Computed values

crystal & symmetry & case & theory & result \\
\hline
GaAl$_2$BN$_4$ & P3m1, trigonal & - & SCAN & orientationally averaged effective hole mass (harmonic average) 0.651 m_0 \\
Hg$_2$CdTe$_3$ & Imm2, orthorhombic & on the lattice of Hg2ZnTe3 & GGA-PBE & ⟨d$_{NN}$⟩ 2.809 Å; mean distance d$_{avg}$ of the 4 nearest atoms from the Cd site 2.805 Å \\
CdSnO2 & P4mm & - & SevenNet-l3i5+D3(BJ) (machine-learned potential) & E$_f$ -1.05 eV atom⁻¹ \\
BiTiO3 & R3m & - & GGA-PBEsol & density of electronic states g(E) within roughly 0.2 eV on either side of the Fermi level 0.567 states/eV per atom \\